{"compound": "monoclinic HfO2(-111) hydroxylated to 2.3 bridged and 2.3 terminal OH groups/nm²", "system": "Cl atom (bonded to In) of intact adsorbed InCl3, surface coverage 0.76 nm⁻²", "method": "HSE06 ΔSCF on r2SCAN+rVV10 geometries", "remark": "not checked against measurements", "Cl 2p3/2 binding energy shift relative to Cl bonded to In in gas-phase InCl3 [eV]": -2.49}